DFT results

Formula, Space group, System, Theory, Result
monoclinic gallium oxide, -, "Fe substitutional on Ga paired with a C substitutional on O (FeGa–CO), charge +3, spin 2, on the Ga site with 6 O at a mean 2.00 Å and the O site with 3 Ga at a mean 1.87 Å, about Cs symmetry, nucleus: Ga with 4 O at 1.79 to 1.92 Å, 2.8 Å from the atom with the most spin, mean of 2 alike", PBEsol on HSE06 geometries, quadrupole coupling eQVzz/h of ⁶⁹Ga 34.3 MHz; net spin on the atom (in its Voronoi cell) 0.002 electrons
wurtzite gallium nitride, "P63mc, #186", "Ag substitutional on Ga (AgGa), charge 0, spin 1, about Cs symmetry, nucleus: Ga with 4 N at 1.94 to 1.95 Å, 1.94 Å from the atom with the most spin, mean of 2 alike, the lower in axial coupling's size of 2 such", hybrid DFT (HSE06), quadrupole coupling eQVzz/h of ⁶⁹Ga 8.42 MHz; field-gradient asymmetry η 0.07; net spin on the atom (in its Voronoi cell) -0.002 electrons; net s spin on the atom (in its PAW sphere) -0.003 electrons; net p spin on the atom (in its PAW sphere) -0.005 electrons; net d spin on the atom (in its PAW sphere) 0.005 electrons